DFT results

We ran r2SCAN on Sc3CoC4 in Immm and found that its largest atomic moment is 0.57 μB, its magnetisation is 0.00 T, its size of the spin polarisation at Fermi level is 0.0 % and its lead of parallel spins over the best other order is -6 meV per magnetic atom.